DFT results

polar orthorhombic ZrO2 (space group Pca2₁), coherent with the (011) plane of the polar phase at 0% biaxial strain, in its own most stable orientation / HSE06 on r2SCAN+rVV10 geometries (remark: not checked against measurements) / highest filled level relative to the polar Pca21 film's (aligned at the anions) 0.00 eV / lowest empty level relative to the polar Pca21 film's (aligned at the anions) 0.00 eV
monoclinic (P21/c) ZrO2 with Gd on 12.5% of the cation sites and compensating vacancies on 3.12% of the O sites, clamped to the polar phase's (111) plane at +2% biaxial strain, in its own lowest orientation, one quasi-random Zr28Gd4O62 cell / HSE06 on r2SCAN+rVV10 geometries (remark: not checked against measurements; the polar phase is strongly distorted; a more distorted form of the stress-free polar phase is lower; 4f levels left out) / highest filled level relative to the polar Pca21 film's (aligned at the anions) -0.17 eV / lowest empty level relative to the polar Pca21 film's (aligned at the anions) -0.12 eV